Calculated properties

| Formula | Symmetry | Case | Theory | Remark | Shortest Ge-Te distance (among the unstrained crystal's neighbours, at the highest stress) [Å] | Longest Ge-Te distance (among the unstrained crystal's neighbours, at the highest stress) [Å] |
|---|---|---|---|---|---|---|
| germanium monotelluride | R3m, #160 | polar rhombohedral phase, resolved shear on (11-20) in [-1101], other stresses zero | r2SCAN meta-GGA | the structure may change to another form before the highest stress | 2.8 | 3.79 |